r2SCAN+rVV10 predicts that a Nb atom (in Cl2Nb; bonded to 2 Cl, and to 4 W of the surface) of reacted NbCl5 (split into Cl2Nb (on W) and 3 × Cl (on W)) on clean W(110) (adsorbed at an areal density of 0.88/nm²) (remark: other products may be lower) has a shortest bond length Nb-Cl of 2.39 Å, a longest bond length Nb-Cl of 2.42 Å, a shortest bond length Nb-W (to the surface) of 2.61 Å, a longest bond length Nb-W (to the surface) of 2.99 Å and a height above the adsorbate-free surface's top heavy atom of 2.1 Å.
LAK with a full core hole on r2SCAN geometries gives an O atom (of a hydroxyl; neighbours In at 2.24 Å (which has 6 O), In at 2.25 Å (6 O), In at 2.25 Å (5 O); H at 0.977 Å; 0.98 Å from the defect) at interstitial H (charge +1; as a hydroxyl; nearest metals In at 2.8 Å, In at 2.8 Å, Ga at 2.8 Å, In at 2.9 Å and Ga at 2.9 Å) in a-InGaZnO4 at a low density of 4.75 g/cm³ (broadening of 1 eV, energy axis shifted so the ZnO peak matches experiment) (remark: such values missed their lab check; a learned potential made the glass) an onset of the O K-edge absorption (where the cross-section reaches 0.25 Mb) of 533.57 eV, a centroid of the O K-edge absorption (over 528 to 548 eV) of 539.05 eV, a peak energy of the O K-edge absorption (1st of 2 peaks) of 535.9 eV and a peak energy of the O K-edge absorption (2nd of 2 peaks) of 538.6 eV.
RPBE//rev-vdW-DF2 predicts that IrF on the Si-terminated IrSi(011) surface (axes b < a < c) with a precoverage of 5.1 F per nm² (1.57 nm² surface supercell) (remark: the same calculation in rev-vdW-DF2 missed its lab check on clean surfaces; the surface itself rearranges) has a formation energy (against Ir(s), HF(g) and H2(g)) of 1.06 eV and a change in adsorption energy from the clean surface (positive if weaker) of 0.41 eV.
ωB97M-V/SMD//B3LYP-D4 with no outer waters predicts that aqueous [TiO(C6H5O)(OH)3]²⁻ (distorted square pyramidal, singlet, ligand bound by 1 phenolic O; ligand, in any protonation state: phenolate) has an intrinsic atomic orbital charge on Ti of 1.39 e, an intrinsic atomic orbital charge on the phenolate ligand of -0.69 e, a mean intrinsic atomic orbital charge per hydroxide ligand of -0.60 e, an intrinsic atomic orbital charge on the oxo ligand of -0.90 e and an intrinsic atomic orbital charge on the most positive H of 0.373 e.
PBEsol gives the band of the antisymmetric Si-N stretch of NH bonded to two Si (mixed with the bend of OH bonded to Si; one mode per cell) at the reacting site after the step O-H* + HfCl4 → O-HfCl3* + HCl on β-Si3N4(0001) functionalized with OH at 6.0/nm² and NH at 6.0/nm² (1.5 nm² supercell) (remark: the product may have lower forms) a mean length of the stretching bonds of 1.707 Å.
r2SCAN on r2SCAN+rVV10 geometries predicts that a surface Al atom (bonded to 4 Al, and to Cl and W of the adsorbate; 1.2 Å above the adsorbate-free surface's top heavy atom) beside the adsorbed product of the step WCl4* → WCl3* + Cl* (earlier: WCl5 dissociates at its bond to Cl) on clean Al(111) (adsorbed at an areal density of 0.91/nm²) (remark: the product may have lower forms) has a Bader charge of Al (ground state) of 1.05 e and a Bader charge of Al (with the core hole, counting its charge) of -0.53 e.
r2SCAN+rVV10 predicts that the reaction Zn-O-H* + Zr(NMe2)4 → Zn-O-Zr(NMe2)3* + HNMe2 (next cycle's ligand exchange; following O-H* + ZnMe2 → O-ZnMe* + CH4 and then O-ZnMe* + H2O → O-Zn(OH)* + CH4; the grafted Zn is bonded to one O and one OH of the surface) on α-cristobalite SiO2(101) with 4.9 single silanols per nm² (1.63 nm² cell) has a H-N distance at the transition state (a bond that the reaction forms) of 1.43 Å, a Zr-O distance at the transition state (a bond that the reaction forms) of 2.14 Å, a O-H distance at the transition state (a bond that the reaction breaks) of 1.14 Å, a Zr-N distance at the transition state (a bond that the reaction breaks) of 2.24 Å and a lower bound on the transition state's imaginary frequency of 830 cm-1.
r2SCAN gives P on In's site next to P on In's site in zinc-blende InP (space group F-43m) (charge 0, C1 symmetry, local vibrational mode: the 10th highest of 15 found about its light atoms, mostly of atoms other than the defect's P and P, in a phonon gap) (remark: further local modes may be missing) a share of the mode's kinetic energy (on a P 2.28 Å from the defect's P) of 0.42, a share of the mode's kinetic energy (on a P 2.29 Å from the defect's P) of 0.17, a share of the mode's kinetic energy (on a P 2.27 Å from the defect's P) of 0.12 and a share of the mode's kinetic energy (on a nearby P) of 0.10.
HSE06 predicts that a germanium-on-silicon substitution complexed with a vacancy on the carbon sublattice in 4H-SiC (energetically preferred configuration in each charge state) (remark: not checked against measurements) has a relaxation volume (charge +2, Fermi level at the valence band top) of 1.8 Å³, a relaxation volume (charge +2, Fermi level at the conduction band bottom) of 2.6 Å³, a slope of the formation energy with tensile biaxial strain in the (001) plane (charge +2, Fermi level at the valence band top) of -84 meV/%, a slope of the formation energy with tensile strain under uniaxial stress along [100] (charge +2, Fermi level at the valence band top, minimum over orientations) of -57 meV/% and a slope of the formation energy with tensile strain under uniaxial stress along [100] (charge +2, Fermi level at the valence band top, maximum over orientations) of -21 meV/%.
r2SCAN gives Si on Hf's site next to a vacancy of Hf in monoclinic HfO2 (space group P21/c) (charge -3, C1 symmetry, atom: the defect's Si, with 4 O and 1 Hf as neighbours) a single-atom (Einstein) wavenumber (stiffest axis, with all other atoms held) of 767 cm-1, a single-atom (Einstein) wavenumber (middle axis, with all other atoms held) of 671 cm-1 and a single-atom (Einstein) wavenumber (softest axis, with all other atoms held) of 505 cm-1.
HISS gives gold at a substitutional site complexed with chromium in an interstitial position in diamond cubic Si (space group Fd-3m) (total magnetization (μB): 3 for q = 0, 4 for q = -1) (remark: such barriers missed their lab check, and real ones can be far lower) a Marcus capture barrier (electron capture at charge 0) of 0.03 eV.
rev-vdW-DF2 predicts that the reaction SiH3CH3* → CH3* + SiH3* on Si-terminated tetragonal MoSi2(112) precovered with 5.6 I per nm² (1.24 nm² surface supercell) (remark: this method missed its lab check on clean surfaces' barriers; the barrier may be far too high, as the path may not begin at the reactant's lowest pose; the surface itself rearranges; the layer rearranges into a higher form than its reference, and a lower one may exist; the search may have missed a lower arrangement of the layer; the clean surface was searched harder than the layer; it binds differently on the clean surface) has an energy of the transition state less that on the clean surface, both relative to the gas of 1.00 eV.
LDA gives m-phase HfO2 (P21/c) containing lanthanum at 3.12% and phosphorus at 3.12% of all cations (unstressed, disorder represented by a single Hf30LaPO64 quasirandom cell) (remark: not checked against measurements) a mean optical permittivity of 4.87.
r2SCAN ΔSCF on r2SCAN+rVV10 geometries predicts that a C atom (in C5HF6O2; bonded to H and 2 C) of reacted hexafluoroacetylacetone (enol) (split into C5HF6O2 (on Zn) and H (on O)) on hydroxylated wurtzite ZnO(10-10), with 3.0 terminal OH, 3.0 bridging OH and 3.0 H2O per nm² (coverage 0.75 per nm²) (remark: its lab check passed, but had no case like this; other products may be lower) has a core-level C 1s binding energy (from the vacuum level of the adsorbate-free surface, calibrated to one measured line) of 289.59 eV.
HSE06 ΔSCF on r2SCAN+rVV10 geometries gives a C atom (in a molecule with no bond to the surface; bonded to H and 2 C; one of 3 alike) of intact adsorbed Ir(acac)3 on hydroxylated α-Al2O3(0001) slab carrying 15.3 bridging OH groups per square nanometer of surface (adsorbed at an areal density of 0.73/nm²) (remark: not checked against measurements) a core-level C 1s binding-energy shift (relative to C bonded to H and 2 C in gaseous Ir(acac)3) of -0.49 eV.
harmonic transition-state theory on r2SCAN+rVV10//rev-vdW-DF2 gives the bond-breaking step CH3CH2I* → CH2CH2I* + hydrogen adatom on ruthenium (0001) with a preadsorbed CO density of 9.8 nm⁻² (1.02 nm² surface supercell) (remark: the same calculation in rev-vdW-DF2 missed its lab check on clean surfaces' barriers; an adsorbed state may be short-lived; only an estimate, as no saddle converged; further bonds break past the saddle) a log10 of the backward rate constant in s⁻¹ (300 °C, per site at unit coverages) of 9.5.
rev-vdW-DF2 gives Al(CH3CH(CH2)CH3)3 adsorbed on Al-terminated θ-CuAl2(001) precovered with 5.5 I per nm² (1.83 nm² cell) (remark: it may split as it lands; the search may have missed a lower arrangement of the layer) a Al-C bond length within the adsorbate of 2.00 Å and a longest C-C bond length within the adsorbate of 1.54 Å.
rev-vdW-DF2//r2SCAN+rVV10 gives the removal of one surface atom as GeCl(g) on Ge(100)-(2×1)-Cl with Cl–Ge–Ge–Cl dimers, after uptake of 1.6 O per nm² (surface unit cell of 1.28 nm²) (remark: not checked against measurements; a rebuilt layer, which a real surface needn't reach; an upper bound) a removal energy (at the easiest site found, with any ligands taken from the surface) of 3.73 eV.
harmonic transition-state theory on RPBE//rev-vdW-DF2 predicts that the reaction AlH3(N(CH3)3)* → AlH3* + N(CH3)3* on Al-terminated Al3Ta(110) precovered with 17.9 Ta per nm² (1.4 nm² surface supercell) (remark: may be too fast, as any rise to the separated fragments isn't counted; further bonds break past the saddle) has a log10 of the reaction probability per collision from the gas (300 °C) of 0.0.
rev-vdW-DF2 gives the band of the bend of NH bonded to three Ta (the 3rd highest in wavenumber of 3 such; 11 modes per cell) on θ-TaN(0001), with a full layer of NH in the places of the next N (0.9 nm² supercell) (remark: not checked against measurements; an idealized termination) an infrared intensity (per cell, field normal to the surface) of 0.0 km/mol.
r2SCAN predicts that vacancy-mediated migration of scandium in Ta2C (space group P-3m1) (replacing tantalum, with a tantalum-site vacancy as its partner) (remark: not checked against measurements; activation energies built on it missed their lab check) has a migration barrier (within the (001) plane) of 3.64 eV, a upper bound on the migration barrier (in all three dimensions) of 6.37 eV and a top of the highest hop in which the guest moves (above the lowest guest-vacancy pair) of 3.42 eV.
DD-r2SCAN predicts that Ga on Al's site next to a vacancy of N in wurtzite AlN (space group P63mc) (net spin 0 μB at charge +1 and 1 μB at charge 0) (remark: such values missed their lab check) has a vertical emission energy if radiative (electron capture at charge +1) of 1.18 eV, a vertical photoionization energy (electron release from charge 0) of 2.98 eV, a vertical emission energy if radiative (hole capture at charge 0) of 3.66 eV and a vertical photoionization energy (hole release from charge +1) of 5.46 eV.
PBEsol on r2SCAN geometries gives vacancy-mediated migration of silver in HfC (space group Fm-3m) (replacing hafnium, with a hafnium-site vacancy as its partner) (remark: not checked against measurements; an upper bound; a lower path may be missing; activation energies built on it missed their lab check) a migration barrier (in all three dimensions) of 6.92 eV and a top of the highest hop in which the guest moves (above the lowest guest-vacancy pair) of 3.78 eV.
transition-state theory with Eckart tunneling on PW6B95-D3(BJ)//ωB97X-D3(BJ) gives the gas-phase protolysis GeCl2(OH)2 + H2O → GeCl(OH)3 + HCl (remark: the same calculation in ωB97M-V missed its lab check on rates; part of the path wasn't followed, so the barrier may be higher) a log10 of the rate constant in cm³ molecule⁻¹ s⁻¹ (100 °C, high-pressure limit) of -22.2, a log10 of the rate constant in cm³ molecule⁻¹ s⁻¹ (200 °C, high-pressure limit) of -20.6, a log10 of the rate constant in cm³ molecule⁻¹ s⁻¹ (300 °C, high-pressure limit) of -19.5 and a log10 of the rate constant in cm³ molecule⁻¹ s⁻¹ (400 °C, high-pressure limit) of -18.7.